Computed values

Cu2CdSiSe4 (I-42m, tetragonal) by HSE12 => calculated min. direct gap 1.881 eV
D022 NbAl3 (I4/mmm) by HSEsol => density of electronic states g(E) within roughly 0.4 eV on either side of the Fermi level 0.123 states/eV per atom, frequency of the highest optical mode at Γ in the computed cell 392.8 cm^-1
ordered MgSn0.5Si0.5N2 (I-42m, tetragonal), pressure: 4 GPa by DD-RSH-CAM => calculated min. direct gap 4.026 eV
ordered In0.5Al0.5P0.25Sb0.75 (P-4m2, tetragonal) by PBEsol0 => calculated energy band gap 1.69 eV
Cd2AlBiO6 (R3) by HSE06 hybrid DFT => calculated min. direct gap 1.879 eV
HfIrCo4 (F-43m, cubic) by HSE06 hybrid DFT => ΔEf -0.34 eV atom⁻¹
Ti2Au2CuZnAl2 (P-4m2, tetragonal) by WC => density of electronic states g(E) within roughly 0.2 eV on either side of the Fermi level 0.672 states/eV per atom
Ag2CdSiSeTe3 (Cm, monoclinic), (100)-plane biaxial strain: -1.2% by DFT (PBEsol) => calculated energy band gap 0.35 eV
Cd2Fe3Si (R-3m, rhombohedral) by r2SCAN meta-GGA => net magnetization 1.26 μ_B/atom
Zn2SiO4 (I-42m, tetragonal) by AM05 => hole effective mass (harmonic mean over directions) 1.701 m_0, modulus of rigidity (Hill average) 37.84 GPa, polycrystalline Young's modulus (Hill) 101.4 GPa, elastic constant C11 157.4 GPa, elastic constant C12 93.97 GPa
Nb6Mo (C2/m, monoclinic) by GFN1-xTB (tight binding) => modulus of rigidity (Hill average) 41.96 GPa, polycrystalline Young's modulus (Hill) 111.5 GPa, polycrystalline Poisson's ratio ν (Hill average) 0.329, longitudinal wave velocity of the polycrystalline aggregate 4.435 km s⁻¹, polycrystalline transverse sound velocity 2.240 km s⁻¹, Debye temperature ΘD from the average sound velocity 282.5 K
NbNi2In (P4/mmm, tetragonal) by HSE06 hybrid DFT (remark: doubtful: it includes the strain energy of another functional's geometry) => ΔEf -0.16 eV atom⁻¹
Cu2CdSiSe2Te2 (C2, monoclinic) by r2SCAN meta-GGA => calculated min. direct gap 0.703 eV
CsSnP (R3m, rhombohedral) by DFT (PBEsol) (remark: doubtful) => direction-averaged optical dielectric constant 9.840, long-wavelength index of refraction (isotropic average) 3.137
MgBr2 (R-3m, rhombohedral) by HSE06+D3 => calculated energy band gap 5.70 eV [experimental value: MgBr2 (P-3m1): band gap = 8.2 eV]
wurtzite ZnSe (P63mc, hexagonal), (10-10)-plane biaxial strain: -3% by r2SCAN meta-GGA => lowest zone-centre optic mode frequency (negative when imaginary) 48.99 cm^-1, direction-averaged optical dielectric constant 6.297, long-wavelength index of refraction (isotropic average) 2.509 [experimental value: unstrained ZnSe (cubic, F-43m): refractive index = 2.6 (single crystal, at 633 nm); unstrained ZnSe (zincblende, F-43m): electronic permittivity = 6.2 (300 K)]